According to r2SCAN, interstitial Si near the interface of SiO2 on Si(001) (model 3) (2.3 Å into the amorphous SiO2 from interface 1, bonded to 2 O + 2 Si at charge +2, bonded to 3 Si at charge -2) (remark: one site in one model; includes a wider rearrangement of the stack; the defect moves or rebonds away from this site; not converged with the cell's size; its depth differs with its charge; the same calculation in HSE06 missed its lab check) has a U_eff (q = +1) of -1.62 eV, a U_eff (q = 0) of 4.13 eV and a U_eff (q = -1) of -0.43 eV.
According to r2SCAN molecular dynamics, the recoil ejection of Hf from the surface of initially bare monoclinic HfO2(-111), then modified (O replaced by 2 F: 3.1 per nm²) (kick along the outward normal to the Hf atom, which has 4 Hf-O and 3 Hf-F bonds to the surface and lies 1.78 Å below the highest atom, 1.31 nm² cell at 0 K, one trajectory after a recoil of 23.71 eV) has a potential energy change at 120.14 fs of 14.57 eV, a potential energy change at 169.47 fs of 14.76 eV, a potential energy change at 212.8 fs of 15.02 eV and a potential energy change at 254.72 fs of 14.64 eV.
According to PBEsol on r2SCAN geometries, vacancy-assisted Sb migration in NbC in Fm-3m, #225 (replacing niobium, with a niobium-site vacancy as its partner) (remark: not checked against measurements; the ideal crystal is unstable in this method; activation energies built on it missed their lab check) has an E_m (3D) of 5.06 eV and an E_saddle,max (solute hops) − E_min (solute–vacancy pair) of 2.65 eV.
At the r2SCAN on HSE06 geometries level, Al-site Mn (Mn_Al) in sapphire (Al2O3) (charge 0, spin 2, about C1 symmetry, nucleus: Al with 6 O at 1.85 to 1.97 Å, 2.81 Å from the atom with the most spin) (remark: the isotropic part lacks core polarization) shows an a_iso(²⁷Al) of 2.73 MHz and a ²⁷Al dipolar hyperfine coupling b (A_∥ = a_iso + 2b) of 0.91 MHz.
According to HSE06-D3(BJ)//r2SCAN+rVV10, the reaction O-SiH2(NHtBu)* + MeOH → O-SiH2(OMe)* + tBuNH2 (co-reactant's ligand exchange; following O-H* + SiH2(NHtBu)2 → O-SiH2(NHtBu)* + tBuNH2; the grafted Si is bonded to one O of the surface) on α-cristobalite SiO2(101) surface with 4.9 single silanol groups/nm² (1.63 nm² supercell) (remark: the saddle covers only part of the step) has a calculated thin-slab band gap including surface states at the transition state of 6.52 eV.
At the B2GP-PLYP-D3(BJ)//ωB97X-D3(BJ) level, dissociative electron attachment to gas-phase SbCl3(py) yielding Cl⁻ and SbCl2(py) (py: pyridine) (remark: not checked against measurements) shows a thermochemical threshold at 0 K of -0.07 eV.
At the r2SCAN level, an H atom (neighbours In at 1.83 Å (which has 4 O), Zn at 2.16 Å (4 O); nearest O at 2.63 and 2.78 Å) at an O vacancy holding two H (charge 0; as two H on metals; the missing O was bonded to 3 In; nearest metals In at 2.0 Å, In at 2.1 Å, In at 2.2 Å, In at 3.3 Å and Zn at 3.3 Å) in amorphous oxide of In and Zn in the atomic ratio 5:1 (remark: such values missed their lab check, which had only other elements; a learned potential made the glass) shows a C_Q(²H) of 0.045 MHz and an EFG tensor asymmetry of 0.17.
At the optB88-vdW on rev-vdW-DF2 geometries level, an ordered monolayer of the alkyne C10H18 (R-C≡CH → RCC* + ½ H2, R = octyl) on bare Ni(111) (3.85 molecules per nm², 1 per cell) (remark: not checked against measurements; uncertain by about 0.2 μB) shows a ΔM_spin of the FM slab upon adsorption of -1.3 μB per molecule.
At the LAK ΔSCF on r2SCAN geometries level, the nearest metal to an H on metal at an O vacancy holding one H (charge -1; with two electrons trapped on metals) in low-density amorphous InGaZnO4 (5.24 g/cm³) (remark: not checked against measurements; a learned potential made the glass; some sites may ionize in a larger cell; most sites are probably less stable than at charge +1) shows a Zn 2p ΔBE spread (1σ over the 12 selected sites that are Zn) of 0.36 eV.
According to r2SCAN, the P-P pair (P_Ge–P_Ge) in Ge (at the measured lattice, charge 0, D3d symmetry, atom: the other of the defect's two P, with 3 Ge and 1 P as neighbours) (remark: a nearby empty level may soften the modes too much; the cell may be too small; may depend on the cell's size and k-points) has a maximum eigenvalue of the atom's 3×3 on-site Hessian block (all other atoms frozen) of 11.5 eV/Å², a second-largest eigenvalue of the single-atom Hessian (all other atoms frozen) of 11.4 eV/Å² and an on-site force constant along the softest direction (all other atoms fixed) of 2.77 eV/Å².
According to HSE06 on r2SCAN geometries, an O atom (neighbours Ga at 1.98 Å (which has 4 O), Zn at 2.11 Å (4 O), In at 2.12 Å (5 O), Ga at 2.22 Å (5 O); 2.39 Å from the defect) at an O vacancy (charge 0; the missing O was bonded to 3 In and 1 Ga; nearest metals In at 1.5 Å, Ga at 1.8 Å, In at 2.3 Å, In at 2.4 Å and Zn at 3.0 Å) in non-crystalline In–Ga–Zn oxide with [In]:[Ga]:[Zn] = 3:1:2 (remark: such values missed their lab check; a learned potential made the glass; it may ionize in a larger cell) has a ¹⁷O NMR quadrupolar coupling parameter C_Q of 3.69 MHz and an EFG tensor asymmetry of 0.50.
At the PBE0-D3(BJ) on r2SCAN+rVV10 geometries level, the reaction Al-O + H2 → Al-H + H-O of one molecule with one Al-O bond in vitreous Zr2Al2O7 (for one 1.81 Å Al–O bond chosen for a low-energy transition state, attacked Al bonded to 5 O, leaving O bonded to 1 Al and 2 Zr at 101° and 125° to that bond) (remark: barely checked against measurements; a learned potential made the glass; other bonds change too; probably about 0.2 eV too low, to judge by coupled cluster on molecules; the search is unsure in glasses with a metal; the attacked bond doesn't fully break) shows an E_TS (vs. free gas + empty glass) of 1.28 eV and an E_act with respect to the molecule's most favorable state next to the bond of 0.82 eV.